First-principles data

1. V2O5 [P1]: r2SCAN+rVV10 shear modulus 47 GPa, Young's modulus (Y) 121 GPa
2. NdYC [#166]: a learned potential, on slabs that it relaxed and DFT didn't average surface energy of the equilibrium crystal shape from slabs relaxed with a machine-learned potential rather than DFT 0.96 J/m^2, Wulff area fraction of the main facet family from slabs relaxed with a machine-learning potential but not with DFT 34 %, equilibrium morphology flatness from MLFF-optimised slabs without DFT re-optimisation 1.72, elongation of the Wulff construction from slabs optimized with a machine learning interatomic potential but not with DFT 1, equilibrium morphology sphericity (slabs optimised by ML potential, not by DFT) 0.87